DFT results

Formula & Symmetry & Case & Theory & Remark & Result \\
\hline
monoclinic Sn2PtS6 (tin platinum sulfide) & C2/m, #12 & - & HSE12s & - & calculated min. direct gap 2.383 eV \\
trigonal tin ditelluride & P-3m1, #164 & - & rev-vdW-DF2 & - & electronic DOS in a window of about ±0.4 eV centered on the Fermi energy 0.603 states/eV per atom \\
tetragonal Y-Al-Sn compound YAlSn2 & P4/mmm, #123 & neutral H interstitial, 32-atom supercell & r2SCAN+D3(BJ)-ATM & - & electronic DOS in a window of about ±0.4 eV centered on the Fermi energy 0.406 states/eV per atom \\
In2SbBi & I-42d & (110) surface, 9.4 Å film & HSE06 & - & calculated energy gap 0.90 eV \\
orthorhombic uranium monosilicide & Pnma, #62 & (010) slab, slab thickness = 7.0 Å & PBEsol & - & electronic DOS in a window of about ±0.2 eV centered on the Fermi energy 2.163 states/eV per atom; spin polarization P close to the Fermi level 22.77 % \\
Ga3AlP3As & Pmm2 & (100) surface, 9.7 Å film & SCAN+rVV10 & doubtful: it includes the strain energy of another functional's geometry & γ_surf 1.01 J m⁻² \\
monoclinic MgAu2F8 (magnesium gold fluoride) & P21/c, #14 & - & HSE06 & - & calculated width of the largest electronic gap close to EF 4.404 eV; calculated energy gap between occupied and unoccupied states 4.404 eV \\
BaV2P2 & I4/mmm & Cr substituting for V, 1 in 10 & r2SCAN+rVV10 & - & electronic DOS in a window of about ±0.4 eV centered on the Fermi energy 0.624 states/eV per atom \\
monoclinic VAlO3 (vanadium aluminum oxide) & P21/m, #11 & (100) slab, slab thickness = 19.6 Å & PBEsol+U & not the ground state & maximum site-projected spin moment 1.968 μ_B \\
tetragonal Ti-In-Bi compound Ti5In2Bi & I4/mmm, #139 & (100) slab, slab thickness = 10.4 Å & vdW-DF3-opt2 & - & calculated energy gap 0.00 eV \\
monoclinic Ca-Ag-Al compound Ca2Ag2Al3 & C2/m, #12 & - & PBEsol & - & electronic DOS in a window of about ±0.4 eV centered on the Fermi energy 0.489 states/eV per atom \\
Ag3In & P63/mmc & Pb substituting for In, 1 in 6 & PBEsol & - & electronic DOS in a window of about ±0.4 eV centered on the Fermi energy 0.308 states/eV per atom \\
rhombohedral TaV3Te8 (tantalum vanadium telluride) & R-3m, #166 & - & LDA & - & electronic DOS in a window of about ±0.4 eV centered on the Fermi energy 0.781 states/eV per atom; spin polarization P close to the Fermi level 33.88 %; maximum site-projected spin moment 1.182 μ_B \\
orthorhombic cesium zirconate & Cmcm, #63 & Zr-site Ti, 1-in-6 replacement & r2SCAN+D3(BJ) & - & substitution energy 0.49 eV \\
orthorhombic Rb2KOCl & Cmcm, #63 & (110) slab, slab thickness = 7.9 Å & HSE06 & - & conduction band minimum below the vacuum level 0.78 eV \\
orthorhombic Cd3HgSe2Te2 & Cmm2, #35 & - & HSEsol & - & calculated width of the largest electronic gap close to EF 0.864 eV; calculated energy gap between occupied and unoccupied states 0.864 eV \\